Mg substituting for Si paired with a vacant N site in beta-N$_4$Si$_3$ [P6$_3$/m] (charge 0, spin 1/2, on the N site with 3 Si at a mean 1.73 Å, about Cs symmetry, nucleus: N with 3 Si at 1.69 to 1.77 Å, 4.64 Å from the atom with the most spin) was studied in PBEsol on HSE06 geometries (remark: this charge is never the stable one), where its ¹⁴N isotropic hyperfine coupling constant equals 14.0 MHz, its ¹⁴N dipolar HFCC A$_{dip}$ (A∥ = A$_{iso}$ + 2A_dip) equals 2.45 MHz, its C$_Q$(¹⁴N) equals -1.85 MHz and its integrated spin magnetization in the atom's Voronoi volume equals 0.050 electrons.
MoCl$_2$(ads) → MoCl(ads) + Cl(ads) on Mo(110) at an I precoverage of 6.2 nm⁻² (1.12 nm² cell) was studied in RPBE//rev-vdW-DF2, where its E$_{TS}$ − E$_{IS}$, with the adsorbed reactant as initial state equals 0.42 eV, its E$_a$ of the reverse step, with the products adsorbed apart as the reference equals 0.79 eV and its difference in gas-referenced transition-state energy between the covered and clean surfaces (covered − clean) equals 1.91 eV.
Within r²SCAN + T-matrix and Boltzmann transport, As substituting for O in B1 MgO (charge -1, no free-carrier scattering, 1e20 defects/cm³) (remark: this method missed its lab check on dopants that give free carriers; the defect's scattering is probably a little low) is found to have a phonon thermal conductivity at 300 K with defect-induced force-constant changes but no mass difference of 36.3 W/mK.
A vacant O site in romarchite (OSn) (charge +2) was studied in r²SCAN (remark: such values missed their lab check, which had only other elements), where its initial-state Sn 3d BE shift vs. the perfect crystal (avg. of 4 atoms, 2.4 Å from defect center) equals 0.51 eV and its initial-state Sn 3d BE shift vs. the perfect crystal (avg. of 4 atoms, 4.3 Å from defect center) equals 0.18 eV.